First-principles data

RuCaC (#129), P = 3 GPa
functional: PBEsol
cell volume per atom: 17.5 Å³ per atom

NiC₂N₂SeS (#8), 120° spiral spin structure
functional: rev-vdW-DF2
remark: doubtful
relative energy E_rel (ferromagnetic start = 0): 8.294 meV per Ni atom

SnMoSe₄ (#44)
functional: r2SCAN+rVV10
magnetization M: 0.25 μB/atom

GaCo₂V (#225)
functional: r2SCAN
compression modulus: 211 GPa

Si₄CSn₃ (#25), biaxial ε_∥ = +2%, (001) plane
functional: PBEsol
cell volume per atom: 21.9 Å³ per atom

SbGaN2 (R-3m)
functional: r2SCAN-L
average DOS within approximately ±0.2 eV of the Fermi level: 0.133 states/eV per atom

V4Os3Co (P4/mmm)
functional: SevenNet-0 (machine-learned potential)
Voigt–Reuss–Hill shear modulus: 46.84 GPa
E_Hill: 132.8 GPa
C11: 331.1 GPa
C12: 248.8 GPa
C13: 248.8 GPa
C33: 273.3 GPa

ZnMgO₂ (#8), biaxial ε_∥ = -0.8%, (001) plane
functional: r2SCAN
effective mass of electrons: 0.30 m_0

wurtzite-stannite copper zinc silicon selenide, P = 1 GPa
functional: r2SCAN
largest Zn–ligand distance in the first coordination shell: 2.483 Å
relative change in volume ΔV/V_0: -1.375 %

distorted-rutile niobium dioxide (#88), biaxial ε_∥ = +1%, (001) plane
functional: rev-vdW-DF2
total energy per atom referenced to zero strain: 2.552 meV atom⁻¹
mean biaxial stress (tension positive): 3.375 GPa

InAl3SbAs3 (P3m1), -2% biaxial strain in the (0001) plane
functional: PBEsol
directional harmonic mean hole mass ⟨1/m_h*⟩⁻¹: 0.203 m_0
total energy per atom referenced to zero strain: 8.975 meV atom⁻¹
mean biaxial stress (tension positive): -2.857 GPa

AlPt₇ (#225), +1% axial strain in the [111] direction
functional: LDA
remark: doubtful: the average over energy may be far from the value at the Fermi level itself, and can even change the other way
average DOS within approximately ±0.2 eV of the Fermi level: 1.097 states/eV per atom